Compound	Symmetry	Functional	Remark	Mixing energy relative to Ga2Se2Te and Ga2S2Te in the I41md structure [meV atom⁻¹]
monoclinic Ga2SeSTe	Cc, No. 9	WC	doubtful: it includes the strain energy of another functional's geometry	-0.382